Compound  Case  Method  Remark  Result
amorphous InGaZnO4 of low density (5.53 g/cm³)  Ga atom (bonded to 4 O at 1.82 to 1.85 Å), defect-free, quenched sample 3  LAK on r2SCAN geometries  such values missed their lab check; a learned potential made the glass  quadrupole coupling C_Q of ⁷¹Ga 11.5 MHz
amorphous In-Ga-Zn oxide (In:Ga:Zn = 3:2:1)  Ga atom (bonded to 4 O at 1.81 to 1.99 Å), defect-free, quenched sample 2  r2SCAN with semicore states  such values missed their lab check; a learned potential made the glass  quadrupole coupling C_Q of ⁷¹Ga 30.5 MHz
non-crystalline Ga$_{2}$O$_{3}$  Ga atom (bonded to 4 O; to 5 O without the defect; 3.90 Å from the defect) at an O vacancy (charge +2; the missing O was bonded to 3 Ga; nearest metals Ga at 1.9 Å, Ga at 2.0 Å, Ga at 2.1 Å, Ga at 2.7 Å and Ga at 2.9 Å)  HSE06 on r2SCAN geometries  such values missed their lab check; a learned potential made the glass  quadrupole coupling C_Q of ⁷¹Ga 24.1 MHz
amorphous In-Ga-O with In:Ga = 1:5  Ga atom (bonded to 4 O; 3.81 Å from the defect) at an O vacancy (charge 0; the missing O was bonded to 3 Ga; nearest metals Ga at 1.5 Å, Ga at 1.6 Å, Ga at 2.3 Å, In at 3.1 Å and Ga at 3.4 Å)  DFT (r2SCAN)  such values missed their lab check; a learned potential made the glass  quadrupole coupling C_Q of ⁷¹Ga -21.8 MHz; field-gradient asymmetry η 0.41
amorphous In-Ga oxide (In:Ga = 3:1)  Ga atom (bonded to 5 O at 1.82 to 2.10 Å), defect-free, quenched sample 4  DFT (r2SCAN)  such values missed their lab check; a learned potential made the glass  quadrupole coupling C_Q of ⁷¹Ga 16.0 MHz; field-gradient asymmetry η 0.80
amorphous indium gallium zinc oxide with an atomic ratio of In:Ga:Zn = 2:1:1  Ga atom (bonded to 4 O; 3.85 Å from the defect) at interstitial H (charge +1; as a hydroxyl; nearest metals Ga at 2.5 Å, In at 2.7 Å, In at 3.0 Å, In at 3.3 Å and Zn at 3.5 Å)  HSE06 on r2SCAN geometries  such values missed their lab check; a learned potential made the glass  quadrupole coupling C_Q of ⁷¹Ga 21.0 MHz
amorphous indium gallium zinc oxide with an atomic ratio of In:Ga:Zn = 1:3:2  Ga atom (bonded to 4 O at 1.80 to 1.88 Å) (the higher in coupling of 2 such), sample 4, generated by quenching, no defect introduced  LAK on r2SCAN geometries  such values missed their lab check; a learned potential made the glass  quadrupole coupling C_Q of ⁷¹Ga 16.5 MHz
amorphous Ga-Zn-O with Ga:Zn = 2:1  Ga atom (bonded to 5 O at 1.87 to 2.07 Å), sample 1, generated by quenching, no defect introduced  DFT (r2SCAN)  such values missed their lab check; a learned potential made the glass  quadrupole coupling C_Q of ⁷¹Ga -9.3 MHz; field-gradient asymmetry η 0.31
amorphous indium gallium zinc oxide with an atomic ratio of In:Ga:Zn = 1:2:1  Ga atom (bonded to 4 O; 3.19 Å from the defect) at interstitial H (charge +1; as a hydroxyl; nearest metals Ga at 2.4 Å, Ga at 2.4 Å, Ga at 2.7 Å, Ga at 2.8 Å and Ga at 3.2 Å)  LAK on r2SCAN geometries  such values missed their lab check; a learned potential made the glass; includes a lasting rearrangement of the glass  quadrupole coupling C_Q of ⁷¹Ga 12.9 MHz
amorphous In-Ga-Zn oxide (In:Ga:Zn = 4:2:3)  Ga atom (bonded to 4 O; 2.67 Å from the defect) at interstitial H (charge -1; as H on metal; nearest metals In at 1.8 Å, Ga at 2.3 Å, Ga at 2.7 Å, Zn at 2.8 Å and Zn at 3.0 Å)  DFT (r2SCAN)  such values missed their lab check; a learned potential made the glass; usually not the lowest form at this charge  quadrupole coupling C_Q of ⁷¹Ga -11.6 MHz; field-gradient asymmetry η 0.78
amorphous indium gallium zinc oxide with an atomic ratio of In:Ga:Zn = 1:1:2  Ga atom (bonded to 4 O at 1.81 to 1.93 Å), sample 3, generated by quenching, no defect introduced  r2SCAN with semicore states  such values missed their lab check; a learned potential made the glass  quadrupole coupling C_Q of ⁷¹Ga 21.6 MHz
amorphous In-Ga-O with In:Ga = 1:1  Ga atom (bonded to 4 O; 1.81 Å from the defect) at an O vacancy (charge 0; the missing O was bonded to 3 In and 1 Ga; nearest metals Ga at 1.8 Å, In at 1.8 Å, In at 2.2 Å, In at 2.5 Å and Ga at 3.3 Å)  DFT (r2SCAN)  such values missed their lab check; a learned potential made the glass  quadrupole coupling C_Q of ⁷¹Ga -11.6 MHz; field-gradient asymmetry η 0.70
amorphous indium gallium zinc oxide with an atomic ratio of In:Ga:Zn = 2:2:1  Ga atom (bonded to 4 O; 2.27 Å from the defect) at interstitial H (charge +1; as a hydroxyl; nearest metals Ga at 2.3 Å, Ga at 2.3 Å, Zn at 2.4 Å, Zn at 2.5 Å and In at 2.6 Å)  DFT (r2SCAN)  such values missed their lab check; a learned potential made the glass; includes a lasting rearrangement of the glass  quadrupole coupling C_Q of ⁷¹Ga 17.4 MHz; field-gradient asymmetry η 0.76
amorphous indium gallium zinc oxide with an atomic ratio of In:Ga:Zn = 1:4:1  Ga atom (bonded to 4 O; 2.42 Å from the defect) (the lower in coupling of 2 such) at interstitial H (charge -1; as a hydroxyl; nearest metals Ga at 2.4 Å, Ga at 2.4 Å, Ga at 2.4 Å, Ga at 2.5 Å and Ga at 2.8 Å)  HSE06 on r2SCAN geometries  such values missed their lab check; a learned potential made the glass; it may ionize in a larger cell; metals trap two of the electrons, and in HSE06 such forms are almost never as stable as charge +1  quadrupole coupling C_Q of ⁷¹Ga -19.0 MHz
amorphous In-Ga oxide (In:Ga = 2:1)  Ga atom (bonded to 4 O; 3.22 Å from the defect) at an O vacancy holding one H (charge +1; as H on metal; the missing O was bonded to 1 In and 2 Ga; nearest metals Ga at 2.1 Å, Ga at 2.5 Å, In at 3.1 Å, Ga at 3.2 Å and Ga at 3.6 Å)  DFT (r2SCAN)  such values missed their lab check; a learned potential made the glass; the sign means little, as η is near 1  quadrupole coupling C_Q of ⁷¹Ga 15.1 MHz; field-gradient asymmetry η 0.99
amorphous In-Ga-O with In:Ga = 1:2  Ga atom (bonded to 5 O at 1.80 to 2.17 Å), sample 1, generated by quenching, no defect introduced  LAK on r2SCAN geometries  such values missed their lab check; a learned potential made the glass  quadrupole coupling C_Q of ⁷¹Ga -28.1 MHz